Computed values

With r2SCAN+rVV10, we obtain for the Rh(111)–TiSi2(111) (C49 structure) interface (remark: this method failed its lab check) an interfacial cleavage energy of 4.42 J/m2 and a work of adhesion (lesser of the work of separation and twice the metal surface energy) of 4.42 J/m2. With r2SCAN+rVV10, we obtain for Im-3m Mo(110) on Cmcm SnSe(010) (remark: this method failed a lab check: work of separation) a work of separation (WoS) of 2.39 J/m2.